Within r2SCAN, the (110) surface plane of InMg₅Rh₄ in P4/mmm, No. 123 (6.6 Å film) is found to have a surface energy of 1.48 J/m2.

Within r2SCAN, the (0001) surface plane of Ag₄CuS₂ in R3̄m, No. 166 (7.1 Å film) is found to have a surface energy of 0.18 J/m2.

The (101̄1) surface plane of HfZr₂ in P6/mmm, No. 191 (10.0 Å film) was studied in PET-OMAD-S (machine-learned potential), where its surface energy equals 1.73 J/m2.

Within MACE-MPA-0 (machine-learned potential), the (112̄0) surface plane of Hg₂S₃TeZn₂ in P3m1, No. 156 (6.1 Å film) is found to have a surface energy of 0.11 J/m2.